Computed values

crystal & space group & case & functional & remark & electron band mass [m₀] & measured \\
\hline
MgAlInPbO$_6$ & R3, rhombohedral & - & DFT-r2SCAN & - & 0.27 & - \\
Ag$_2$MgSnSTe$_3$ & Cc, monoclinic & - & DFT-r2SCAN & - & 0.12 & - \\
CH4N2O & P21212 & at 2 GPa & HSE06+D3(BJ) & - & 1.83 & - \\
TiS$_3$ & P2$_1$/m, monoclinic & under +3% shear between [010] and [001] & GLLB-SC & - & 0.77 & - \\
CaPb2Te3 & Immm & - & mBJ & - & 0.19 & - \\
ZrTiPd$_2$Si$_2$ & R3m, rhombohedral & - & OFR2 & - & 0.98 & - \\
LiYNiSn & F$\bar{4}$3m, cubic & - & MS0 & - & 0.73 & - \\
CaNa2I4 & C2/m & - & HSEsol & doubtful & 0.28 & - \\
Sr$_3$VN$_3$ & Cmcm, orthorhombic & - & N12 & - & 1.12 & - \\
Ag$_2$MnSnS$_4$ & I$\bar{4}$, tetragonal & - & mBEEF & - & 0.27 & - \\
In$_2$Ga$_2$SSe$_3$ & Pm, monoclinic & (001) in-plane biaxial strain of -1.2% & rev-vdW-DF2 & - & 0.12 & - \\
C$_{18}$H$_{16}$S$_2$ & P2$_1$/c, monoclinic & under 4.5 GPa & HSEsol & doubtful & 2.26 & - \\
beta-KrF$_2$ & - & - & mTASK & doubtful & 2.21 & - \\
51R-SiC & - & +1.2% uniaxial deformation along [0001] & DFT-PBEsol & doubtful & 0.49 & unstrained SiC (alpha, wurtzite, P63mc): electron mass = 0.6 m_e (300 K) \\
ZrGeSi4N8 & I-4 & - & BEEF-vdW & - & 0.46 & - \\
PtS & P4$_2$/m, tetragonal & - & DFT-PBEsol & doubtful: the gap is so narrow that the bands may be inverted & 0.77 & - \\
Cs$_3$SO$_4$H & P$\bar{4}$3m, cubic & +1% uniaxial deformation along [111] & DFT-PBEsol & - & 0.52 & - \\
Zn$_2$Sn$_2$SiO$_8$ & C2/m, monoclinic & - & PBEsol+D3(BJ) & - & 0.24 & - \\
Sr$_2$Y$_2$O$_2$S$_3$ & C2/m, monoclinic & at the lattice parameters of Sr$_2$Bi$_2$O$_2$S$_3$ & DFT-PBEsol & doubtful & 0.68 & - \\
Ta$_2$O$_5$ & C2/m, monoclinic & - & DFT (LDA) & - & 0.42 & - \\
Al$_4$InGaP$_4$As$_2$ & Cm, monoclinic & +4.5% [001] uniaxial strain, lateral dimensions fixed & DFT-PBEsol & doubtful & 0.34 & - \\
LiScRhSb & F-43m & - & DFT-HSE06 & - & 0.41 & - \\
HfSn$_2$S$_5$Se & Cm, monoclinic & under 1.5 GPa & DFT (LDA) & - & 0.95 & - \\
AlBN2 & P3m1 & - & rMS-RPBEl & doubtful & 0.50 & - \\